Simulation summary

According to r2SCAN on HSE06 geometries, the O<sub>i</sub>-Ti<sub>Hf</sub> associate in hafnium dioxide (Pca2<sub>1</sub>, No. 29) (charge -1, spin 1/2, about C1 symmetry, nucleus: Hf with 8 O at 2.08 to 2.46 Å, 2.09 Å from the atom with the most spin) (remark: this charge is never the stable one; the electron may be partly the host's own; the isotropic part lacks core polarization) has a ¹⁷⁷Hf isotropic hyperfine parameter a<sub>iso</sub> of -22.5 MHz and a ¹⁷⁷Hf anisotropic hyperfine parameter b (A∥ = a + 2b) of 0.83 MHz.